DFT results

Within r2SCAN ΔSCF, an O atom (neighbours In at 2.06 Å (which has 6 O), In at 2.14 Å (5 O), In at 2.16 Å (6 O), In at 2.42 Å (6 O)) in amorphous InGaZnO4 with a low mass density of 5.53 g cm⁻³ (defect-free, quenched sample 4) (remark: not checked against measurements; a learned potential made the glass) is found to have an O 1s XPS binding energy shift vs. the mean over O atoms in the defect-free film of -0.32 eV.